DFT results

crystal & symmetry & system & theory & remark & μ_Pt in the PAW sphere at defect charge state q = 0 [Bohr magnetons] & μ_Pt in the PAW sphere at defect charge state q = -2 [Bohr magnetons] \\
\hline
ScAl7N8 & Cm & Pt on Al's site, an ordered alloy, on the 2a site with 4 N neighbours at a mean 1.91 Å & r2SCAN meta-GGA & the spin is unsure & 0.41 & 0.43 \\